Calculated properties

[HSEsol+SOC] Pb4SnSe2Te3 (space group R3m), -1.5% biaxial strain in the (0001) plane: energy relative to the unstrained cell = 2.898 meV/atom, mean in-plane stress, positive in tension = -0.811 GPa
[vdW-DF3-opt1] rhombohedral Ag2BiCl6Tl (space group R3), under biaxial strain of +1% in the (0001) plane: energy relative to the unstrained cell = 0.323 meV/atom, mean in-plane stress, positive in tension = 0.208 GPa
[PBEsol] zinc-blende Si0.5Ge0.5, shear strain of +1.2% between the [001] and [110] directions: energy relative to the unstrained cell = 0.673 meV/atom, shear stress = 0.839 GPa
[MACE-MPA-0 (machine-learned potential)] rhombohedral Hg2Mg2S5Zn (space group R3m), under biaxial strain of -2.25% in the (11-20) plane: energy relative to the unstrained cell = 6.661 meV/atom, mean in-plane stress, positive in tension = -1.944 GPa